Calculated properties

crystal	symmetry	method	remark	result
Ba2MgB2S6	R-3m	r2SCAN	-	distance to the next valence band 0.35 eV
MgAgSn2	P4/mmm	r2SCAN	-	colour CIELAB (L*) 89; colour CIELAB (a*) -5; colour CIELAB (b*) 0.00; colour CIELAB (C*) 5
barium manganate(V)	R-3m	r2SCAN+U	-	mean Bader charge (Ba) 1.64 e; mean Bader charge (Mn) 1.95 e; mean Bader charge (O) -1.10 e
TmB2C2	P4/mbm	r2SCAN	-	absorption of a small sphere in water (400 to 700 nm) 26 μm²/μm³; absorption of a small sphere in water (700 to 1350 nm) 15 μm²/μm³
NiB4O7	Cmcm	r2SCAN+U	-	net magnetic moment 0.00 μB per atom
Pb2Bi2Te4S	P-3m1	r2SCAN+rVV10	-	mean Bader basin volume (Pb) 26.0 Å³; mean Bader basin volume (Bi) 27.1 Å³; mean Bader basin volume (Te) 40.0 Å³; mean Bader basin volume (S) 28.8 Å³
Cr2Ni9Cu	P4/mmm	r2SCAN	-	nearest neighbours (Ni–Cu) 2.48 Å; nearest neighbours (Ni–Ni) 2.48 Å; nearest neighbours (Cr–Ni) 2.49 Å
NiMn5Br12	C2/m	HSE06	-	calculated band gap 3.24 eV
Li2LaTbO2Se2	P4mm	r2SCAN shifted to the HSE06 gap	4f levels left out	onset of direct absorption at 1 per μm 4.03 eV; calculated onset above band gap 0.54 eV; onset of direct absorption at 10 per μm 4.44 eV; direct absorption at 589 nm 0.00 per μm; efficiency of an ideal solar cell 0.5 μm thick by direct absorption 0.5 %
MgAg3Al2	P4/mmm	r2SCAN	-	absorption of a small sphere in water (400 to 700 nm) 10 μm²/μm³; absorption of a small sphere in water (700 to 1350 nm) 3.3 μm²/μm³
TaMoRhPt	Pmmm	r2SCAN	-	states at the Fermi level 0.44 per eV per atom
RbMgNpTe3	Cmcm	HSE06	-	calculated least direct gap 1.86 eV